## Al3P2As (Pmm2, #25)
PET-OMAD-S (machine-learned potential) results
remark: without LO-TO splitting
highest Γ-point phonon frequency: 444 1/cm

## GaNiLa (P-6m2, #187)
GGA-PBEsol results
remark: without LO-TO splitting
highest Γ-point phonon frequency: 209 1/cm

## Mg2CdZn2O5 (I-4m2)
GGA-PBEsol results
remark: without LO-TO splitting
highest Γ-point phonon frequency: 609 1/cm

## NaGaSeTe (I212121)
GGA-PBEsol results
remark: without LO-TO splitting
highest Γ-point phonon frequency: 243 1/cm